Simulation summary

Task: estimate the GGA-PBE result for Zr3Pd (space group Pm-3n).
Answer: density 7.65 g/cm³, energy above competing phases 57 meV/atom, cohesive energy 5.89 eV/atom and states at Fermi level 1.40 per eV per atom

Task: estimate the r²SCAN+U result for Y2BeNiO6 (space group Fm-3m).
Answer: formation energy -2.63 eV per atom

Q: What does PBE+U linear response give for TlCoBr3 (space group R-3c) (transition: Néel)?
A: The Curie-Weiss temperature by linear response is -280 K, the magnon bandwidth by linear response is 46 meV and the magnon speed by linear response is 20.9 km/s.

Q: What does r²SCAN linear response give for NaMn3O4 (space group Pm-3m) (transition: Curie)?
A: The Curie-Weiss temperature by linear response is 116 K.

Task: estimate the r²SCAN+rVV10 result for HfZrI6 (space group P-62m).
Answer: density 5.64 g/cm³, energy above competing phases -1 meV/atom and cohesive energy 3.73 eV/atom

Task: estimate the r2SCAN meta-GGA result for CuAlF5 (space group Pmmm).
Answer: density 3.87 g/cm³, energy above competing phases 43 meV/atom and cohesive energy 4.65 eV/atom

Task: estimate the GGA-PBE result for Gd2RhAl3 (space group P63/mmc).
Answer: volume 19.7 Å³ per atom

Q: What does r2SCAN meta-GGA give for HfCo3 (space group P-4m2)?
A: The formation energy is -0.22 eV per atom.

Task: estimate the r2SCAN meta-GGA result for Li2TiSe2 (space group P-3m1).
Answer: formation energy -1.27 eV per atom

Q: What does r2SCAN meta-GGA give for gadolinium nickelate (space group Pnma)?
A: The formation energy is -2.46 eV per atom.

Q: What does GGA-PBE give for La5Mn4Si4H6 (space group I4/mmm) (transition: Néel)?
A: The energy of disordered spins above the order is 71 meV per spin, the share of their size that disordered spins keep is 89 % and the change of pressure as the spins disorder is -1.2 GPa.

Task: estimate the PBE0 result for potassium hexafluoroantimonate (space group R-3).
Answer: magnetic moment 0.00 μB per atom

Q: What does GGA-PBE give for VMn2B2C (space group Cmmm)?
A: The formation energy is -0.48 eV per atom.

Q: What does r²SCAN+U give for NaLi2MoF6 (space group R3) (remark: the magnetic order is undecided)?
A: The magnetic moment is 0.30 μB per atom.

Q: What does GGA-PBE give for Pd6Ga2Si (space group P-62m)?
A: The bulk modulus is 153 GPa.

Task: estimate the r2SCAN meta-GGA result for Na2LiPO4 (space group Pna21).
Answer: magnetic moment 0.00 μB per atom